{"compound": "Hf2CoCu", "space_group": "Fm-3m", "method": "GGA-PBEsol", "remark": "without LO-TO splitting", "ω_max(Γ) [cm^-1]": 166}
{"compound": "Cu3AgCl4", "space_group": "I-42m", "system": "+1.6% biaxial strain in the (001) plane, other dimensions held", "method": "GFN1-xTB (tight binding)", "min. optical phonon freq. at Γ (imag. as negative) [cm^-1]": 61.88}
{"compound": "Ag4Au4SeS3", "space_group": "Cm", "method": "optB86b-vdW", "electron effective mass m* [m₀]": 0.16}
{"compound": "MgAsO3", "space_group": "R-3", "method": "r2SCAN+D4", "remark": "without LO-TO splitting", "ω_max(Γ) [cm^-1]": 698}
{"compound": "LaSc2Al3N6", "space_group": "P3m1", "method": "r²SCAN", "density ρ [g cm⁻³]": 5.073, "nearest-neighbor distance averaged over all atoms [angstrom]": 2.168, "unit-cell edge length a [angstrom]": 3.097, "unit cell dimension c [angstrom]": 15.52, "mean bond length between the La site and its 6 nearest neighbours [angstrom]": 2.494}
{"compound": "AgBiO2", "space_group": "R-3m", "method": "RPA@r2SCAN", "formation energy from the elements [eV atom⁻¹]": -0.8}
{"compound": "SnP2", "space_group": "Pa-3", "method": "optB88-vdW", "remark": "doubtful: it includes the strain energy of another functional's geometry", "formation energy from the elements [eV atom⁻¹]": 0.0}
{"compound": "RbKPb2Sb2", "space_group": "P4mm", "method": "DFT-LDA", "remark": "doubtful: it includes the strain energy of another functional's geometry", "formation energy from the elements [eV atom⁻¹]": -0.2}
{"compound": "NbAl2C2", "space_group": "R-3m", "method": "GGA-PBEsol", "min. optical phonon freq. at Γ (imag. as negative) [cm^-1]": 201.6}
{"compound": "SnSi7", "space_group": "P-4m2", "method": "HSE12", "calculated bandgap [eV]": 1.0}
{"compound": "Al3PAsSb", "space_group": "Cm", "method": "GW (G₀W₀@HSE06)", "calculated Eg^dir [eV]": 1.749}
{"compound": "AgPbCl3", "space_group": "Pm", "method": "optB86b-vdW", "electron effective mass m* [m₀]": 0.84}